Simulation summary

PBEsol gives the (11-20) face of B1 Be1 Zr1 [P-6m2] (thickness t = 6.8 Å) a DOS near E<sub>F</sub> (about ±0.2 eV) of 0.636 states/eV per atom.

PBEsol predicts that the (110) surface of CoNiSi [F-43m] (3.8 Å film) has a DOS near E<sub>F</sub> (about ±0.2 eV) of 1.647 states/eV per atom, a spin polarisation in the vicinity of the Fermi level of -52.67 % and a maximum spin magnetic moment on a single atom of 1.186 Bohr magnetons.

PBE gives B4 Cr3 [Immm] a DOS near E<sub>F</sub> (about ±0.2 eV) of 0.669 states/eV per atom.

PBE predicts that N2 Sc1 Ti1 [Pmmn] has a DOS near E<sub>F</sub> (about ±0.2 eV) of 0.311 states/eV per atom.

rev-vdW-DF2 predicts that a two-dimensional structure of Cu1 O2 Sn1 [P4mm] (3L) (remark: doubtful) has a DOS near E<sub>F</sub> (about ±0.2 eV) of 0.296 states/eV per atom.

revPBE gives the (11-20) face of O3-LiMoO<sub>2</sub> (thickness t = 4.1 Å) a DOS near E<sub>F</sub> (about ±0.2 eV) of 0.490 states/eV per atom.

PBE gives the (10-10) face of Au1 Pd1 Sn2 [P-3m1] (thickness t = 3.7 Å) (remark: doubtful: the k-mesh, or the interpolation on it, may be too coarse) a DOS near E<sub>F</sub> (about ±0.2 eV) of 0.545 states/eV per atom.

r2SCAN predicts that ordered W<sub>0.5</sub>Mo<sub>0.5</sub>O<sub>2</sub> [Cmmm] has a DOS near E<sub>F</sub> (about ±0.2 eV) of 0.287 states/eV per atom.

PW91 predicts that rock-salt TiN [Fm-3m] has a DOS near E<sub>F</sub> (about ±0.2 eV) of 0.427 states/eV per atom and a mean Fermi velocity ⟨v<sub>F</sub>⟩ of 6.981 10⁵ m/s.

r2SCAN predicts that the (100) surface of Pt4Pd [C2/m] (8.0 Å film) has a DOS near E<sub>F</sub> (about ±0.2 eV) of 1.555 states/eV per atom.

PBEsol predicts that the (100) surface of NdNi2Si2 [I4/mmm] (4.0 Å film) (remark: doubtful) has a DOS near E<sub>F</sub> (about ±0.2 eV) of 1.632 states/eV per atom.

LDA predicts that fluorite-type cobalt disilicide [Fm-3m] has a DOS near E<sub>F</sub> (about ±0.2 eV) of 0.342 states/eV per atom and a mean Fermi velocity ⟨v<sub>F</sub>⟩ of 7.482 10⁵ m/s.